Computed values

## RuNiSi4 (space group R-3m)
PBE results
mass density: 5.267 g/cm^3
average nearest-neighbor distance: 2.375 Å
unit-cell parameter a: 3.902 Å
cell parameter along the c axis: 19.52 Å
⟨d⟩ from the Ni site to its 8 NNs: 2.378 Å

## Na6AsPS4Se4 (space group P1), (001) in-plane biaxial strain of +1%
GLLB-SC results
calculated minimum direct band gap: 2.216 eV

## ZnTe (space group P6422), +2.25% biaxial strain in the (0001) plane
PBEsol results
frequency of the lowest Γ-point optical mode (negative values denote imaginary frequencies): 50.15 1/cm

## YbMn2Sb2 (space group P-3m1)
WC results
net spin moment: 0.00 Bohr magnetons per atom

## In6Se5S, freestanding sheet
PBE results
calculated energy band gap: 1.55 eV

## Sr3ZrMoO7 (space group I4mm)
PBE results
remark: doubtful
net spin moment: 0.11 Bohr magnetons per atom

## WMoS2Se2 (space group P-6m2)
PBE+D3(BJ) results
remark: without LO-TO splitting
highest-frequency Γ mode without LO–TO splitting: 424 1/cm

## PtAgCuIn (space group Pmmm)
PBEsol results
mean atomic volume: 15.7 Å³/atom

## copper (Cu) (space group Fm-3m)
r2SCAN results
C44: 89.92 GPa
Poisson's ratio νH in the Hill approximation: 0.342
longitudinal sound velocity vl (polycrystalline): 5.080 km s⁻¹
speed of sound (shear waves, polycrystal): 2.487 km s⁻¹
elastic Debye temperature θD: 368.7 K
measured: C44 75.7 GPa (single crystal, 298 K), Poisson's ratio 0.33 (fcc, approximate), longitudinal speed of sound 4600 m/s, or 4.6 km/s (293 K), transverse speed of sound 2270 m/s (298 K, rolled), Debye temperature 343 K (calorimetric, low temperature)

## ZrGe3O8 (space group P2/m)
PBEsol results
mean atomic volume: 10.3 Å³/atom

## HfZr2CrN4 (space group P4mm)
MACE-MPA-0 (machine-learned potential) results
remark: not the ground state
C44: 87.25 GPa

## Ru2CoNiSi8 (space group P2/m)
PBE results
unit-cell parameter a: 6.604 Å
unit cell dimension b: 3.829 Å
cell parameter along the c axis: 7.043 Å
mass density: 5.340 g/cm^3
average nearest-neighbor distance: 2.337 Å
lattice angle β of the conventional cell: 108.1 °

## BiSbTe3 (space group Cc)
PBE results
remark: doubtful: the gap is so narrow that the bands may be inverted
harmonic mean of the directional hole effective masses: 0.555 m_0
measured: BiSbTe3 (R-3m): hole mass 0.14 m_e (single crystal, cyclotron mass, p-type metallic sample, Shubnikov-de Haas oscillations)

## half-Heusler YNiBi (space group F-43m)
vdW-DF2 results
mean atomic volume: 24.9 Å³/atom

## Pb2HfTiO6 (space group Fm-3m), -1% biaxial strain in the (001) plane
LDA results
remark: doubtful
electron effective mass: 0.73 m_0

## MgAg2In (space group Fm-3m)
vdW-DF-C09 results
frequency of the lowest Γ-point optical mode (negative values denote imaginary frequencies): 95.39 1/cm